First-principles data

## clean β-Si3N4(0001) slab, surface N atom (bonded to Si, and to C of the adsorbate; 1.3 Å above the adsorbate-free surface's top heavy atom) beside reacted CF4 (split into CF2 (on N) and 2 × F (on Si)), θ = 0.67 nm⁻²
r2SCAN+rVV10 results
remark: the surface is metastable, as it has a lower form; other products may be lower
bond length N-Si: 1.67 Å
bond length N-C (to the adsorbate): 1.23 Å

## hafnon (HfSiO4), N–Y defect pair (N_O–Y_Hf), q = 0, point group Cs
r2SCAN meta-GGA results
bond length N-Si (at the defect): 1.755 Å
net spin moment: 2 μB